Simulation summary

Pt3Zn2Al (Cmmm)
functional: DFT (r2SCAN)
average net Bader charge per Pt atom: -1.15 e
average net Bader charge per Zn atom: 0.63 e
average net Bader charge per Al atom: 2.20 e